Calculated properties

- AlAs, on the r2SCAN structure: G0W0@HSE06 calculated bandgap energy 2.58 eV; vs expt.: band gap = 2.16 eV (298 K)
- orpiment (As₂S₃): SCAN calculated minimum vertical gap between the valence and conduction bands 2.44 eV; vs expt.: As2S3 (phase not stated): smallest direct gap = 2.8 eV (single crystal, absorption)
- cubic SrCl₂: vdW-DF-cx isotropic modulus of rigidity 14.8 GPa, isotropic Young's modulus 39.2 GPa, aggregate Poisson's ratio 0.325, single-crystal elastic constant C11 72.8 GPa, single-crystal elastic constant C12 19.5 GPa, single-crystal elastic constant C13 19.5 GPa; vs expt.: shear modulus = 14.34 GPa (fluorite, single crystal, 300 K, isotropic Hill average from single-crystal elastic constants, ultrasonic pulse), Poisson's ratio = 0.313 (fluorite, single crystal, 300 K, isotropic Hill average from single-crystal elastic constants, ultrasonic pulse), C11 = 68 GPa (fluorite, single crystal, 300 K, ultrasonic), C12 = 16 GPa (fluorite, single crystal, 300 K, ultrasonic)
- spinel Ag₂MoO₄: PBE+U (remark: the highest polar mode's) zone-center transverse-optic mode frequency ωTO 751 cm-1